| crystal | symmetry | system | functional | remark | result |
|---|---|---|---|---|---|
| Nb$_2$Pb$_2$BaO$_8$ | R3m | - | TM | - | electron effective mass m* 1.06 m₀ |
| Nb$_2$HfSb | Cmcm | (0 0 1)-oriented surface, 7.1 Å film | r²SCAN+SOC | - | density of states within about 0.2 eV of the Fermi energy 0.883 states/eV per atom |
| caesium carbonate | P2$_1$/c | P substituting for O (site 1 of 3), 1 in 12 | DFT (r2SCAN) | - | total spin magnetic moment of the cell 1 Bohr magnetons; maximum local spin moment 0.196 Bohr magnetons |
| Al$_3$Pt$_5$ | Pbam | Ni substituting for Al (next to 2 Al and 10 Pt), 1 in 12 | DFT (r2SCAN) | - | a 5.415 angstrom; lattice parameter b 10.72 angstrom; unit-cell parameter c 3.977 angstrom; mean dopant–neighbour distance over the 12 closest atoms 2.741 angstrom; relative change in volume per atom -0.649 % |
| Zr4NS | - | (110) film, about 8 Å thick ({100} on the underlying tetragonal axes) | vdW-DF-cx | - | work function 2.52 eV |
| V$_2$MnBaK$_2$O$_8$ | P$\bar{3}$m1 | neutral Ba antisite on the K site, 28-atom cell, from the pure elements | DFT-PBEsol | - | formation energy E$_f$ -1.08 eV |
| Sn$_4$Cu$_3$MgCa$_2$ | C222 | Li substituting for Ca, 1 in 6 | hybrid DFT (HSE06) | doubtful: the cells may differ in a second way, such as a distortion that only some of them made, so their differences needn't come from the stated change | substitution energy 1.63 eV |
| Ba3ScAlBi4 | Cm | - | SevenNet-l3i5 (machine-learned potential) | - | transverse wave speed c$_T$ in a polycrystalline solid 1.172 km s⁻¹; elastic-constant Debye temperature T$_D$ 117.1 K |
| ZrSSe | Pnma | (010) surface, 7.7 Å film | TASK | - | ionization potential 5.78 eV |
| Hg$_2$SiS$_4$ | I$\bar{4}$2m | (1 0 1)-oriented surface, 5.0 Å film | hybrid DFT (HSE06) | - | ionization potential 6.97 eV |
| orthorhombic calcium dichloride | Pnnm | Y substituting for Ca, 1 in 8 | DFT-PBEsol | - | a 6.169 angstrom; lattice parameter b 6.460 angstrom; unit-cell parameter c 4.069 angstrom; mean dopant–neighbour distance over the 6 closest atoms 2.697 angstrom; relative change in volume per atom -2.110 % |
| ordered TaW$_{0.2}$Mo$_{0.8}$ | P4/mmm | (1 1 0)-oriented surface, 9.0 Å film | DFT (r2SCAN) | - | calculated bandgap energy 0.00 eV |
| PbCa$_2$Br$_6$ | - | nanosheet | HSEsol | - | calculated widest band gap in the vicinity of the Fermi level 4.409 eV; calculated energy gap between occupied and unoccupied states 4.409 eV |
| ordered Hg$_{0.25}$Zn$_{0.75}$Te | Cm | - | MACE-MPA-0 (machine-learned potential) | - | heat of formation -0.41 eV atom⁻¹ |
| MnZnSiO$_5$ | P$\bar{1}$ | Ta substituting for Mn (site 1 of 2), 1 in 4 | hybrid DFT (HSE06) | not the ground state; doubtful: the run may have ended in a false, metastable or unconverged electronic or spin state | calculated widest band gap in the vicinity of the Fermi level 1.403 eV; calculated energy gap between occupied and unoccupied states 0.000 eV; maximum local spin moment 3.188 Bohr magnetons |
| Cd$_5$MgSTe$_5$ | P3m1 | - | DFT (r2SCAN) | - | a 4.538 angstrom; unit-cell parameter c 22.30 angstrom |
| Au$_4$PdCa$_5$ | - | (110) thin film, about 8 Å thick | HSEsol | - | work function 2.91 eV |
| Rb$_3$CsOBr$_2$ | Immm | - | MACE-MPA-0 (machine-learned potential) | - | VRH shear modulus G 6.77 GPa; Hill-averaged Young's modulus 17.40 GPa; maximum phonon frequency at Γ (simulation cell) 250.2 1/cm; VRH Poisson's ratio 0.284; longitudinal sound velocity v$_l$ (polycrystalline) 2.574 km s⁻¹; transverse wave speed c$_T$ in a polycrystalline solid 1.413 km s⁻¹ |
| nickel aluminum oxide | I4$_1$/amd | - | HSEsol | - | maximum local spin moment 1.743 Bohr magnetons |
| BaTeI | C2/m | neutral missing I atom, 30-atom cell, from the pure elements | DFT (r2SCAN) | - | formation energy E$_f$ 2.92 eV |
| GeO2 | Pnma | (100) surface, 9.7 Å film | DFT (r2SCAN) | - | ionization potential 7.27 eV |
| NiV | P4/nmm | Co substituting for Ni, 1 in 16 | hybrid DFT (HSE06) | - | density of states within about 0.4 eV of the Fermi energy 0.509 states/eV per atom |
| WMoV$_2$O$_{10}$ | P$\bar{4}$ | - | DFT (r2SCAN) | doubtful: it includes the strain energy of another functional's geometry | formation energy referenced to the P4/n phases of VMoO$_5$ and VWO$_5$ 3.125 meV/atom |
| RuAsO$_4$ | I4$_1$md | N substituting for O (next to 2 As and 1 Ru), 1 in 16 | DFT (r2SCAN) | - | density of states within about 0.4 eV of the Fermi energy 0.364 states/eV per atom |
| Al$_2$Ni$_2$PtCoMn$_2$ | P$\bar{4}$m2 | Mo substituting for Mn, 1 in 8 | DFT-PBEsol | - | density of states within about 0.4 eV of the Fermi energy 0.582 states/eV per atom; spin polarization near the Fermi level 6.17 %; total spin magnetic moment of the cell 28.92 Bohr magnetons; maximum local spin moment 3.307 Bohr magnetons |
| MgRhPdZn | F-43m | In substituting for Mg, 1 in 8 | PBEsol+DMFT | - | largest long-lived d-shell local moment in the paramagnetic state 0.036 Bohr magnetons; largest equal-time local magnetic moment of any d shell 0.958 Bohr magnetons |
| NbZr$_4$C$_4$ | I4/m | (0 0 1)-oriented surface, 7.0 Å film | HSE12s | doubtful: it includes the strain energy of another functional's geometry | E$_{surf}$ 1.78 J/m^2 |
| Ti$_2$CaO$_4$ | Cmcm | Y substituting for Ca, 1 in 6 | vdW-DF-C09 | - | density of states within about 0.4 eV of the Fermi energy 0.446 states/eV per atom |
| Li2NbO3 | C2/m | - | r²SCAN+D3(BJ)-ATM | - | electron effective mass m* 1.78 m₀ |
| Al$_8$Rh | I4/mmm | - | DFT (r2SCAN) | - | a 8.383 angstrom; unit-cell parameter c 3.913 angstrom; theoretical density 3.850 g/cm^3; mean distance to the closest neighbouring atom 2.715 angstrom; minimum interatomic distance 2.691 angstrom |
| orthorhombic WVS4 (tungsten vanadium sulfide) | Pmma, #51 | atomically thin sheet, 1-layer slab | BEEF-vdW | - | heat of formation -0.81 eV atom⁻¹ |
| Sn$_7$LiSe$_8$ | Fmmm | close pair | DFT (r2SCAN) | - | calculated energy gap between occupied and unoccupied states 0.000 eV |